Computed values

r²SCAN+rVV10 gives the reaction BuSH → SBu* + H* (by S-H scission, on the surface's metal atoms; BuSH = butanethiol) on bare c-TaN(100) (distorted) (simulation cell cross-section 1.54 nm²) (remark: a structure isn't fully relaxed; the ideal slab's distortion is peculiar to this cell) a Bader charge of the reacting S atom at the transition state of -0.28 e and a Bader charge of the reacting H atom at the transition state of -0.10 e.
r²SCAN+rVV10 predicts that the reaction C8H17S* + H2O → OctSH + OH* at a full inhibitor layer of 1-octanethiol (bound by OctSH → C8H17S* + ½ H2; 6.1 per nm²) on clean Cu(111) surface (simulation cell cross-section 1.48 nm²) has a Bader charge of the reacting S atom at the transition state of -0.14 e, a Bader charge of the reacting O atom at the transition state of -1.18 e and a Bader charge of the reacting H atom at the transition state of 0.19 e.
r²SCAN+rVV10 predicts that the reaction C4H9S* + H2O → BuSH + OH* at a full inhibitor layer of butanethiol (bound by BuSH → C4H9S* + ½ H2; 5.4 per nm²) on clean Pt(111) surface (simulation cell cross-section 1.67 nm²) (remark: the reference surface relaxed to a lower form) has a Bader charge of the reacting S atom at the transition state of -0.06 e, a Bader charge of the reacting O atom at the transition state of -1.05 e and a Bader charge of the reacting H atom at the transition state of 0.21 e.
r²SCAN+rVV10 gives the reaction C8H17S* + H2O → OctSH + OH* at a full inhibitor layer of 1-octanethiol (bound by OctSH → C8H17S* + ½ H2; 6.1 per nm²) on bare W(110) (1.48 nm² cell) a Bader charge of the reacting S atom at the transition state of -0.46 e, a Bader charge of the reacting O atom at the transition state of -1.22 e and a Bader charge of the reacting H atom at the transition state of 0.38 e.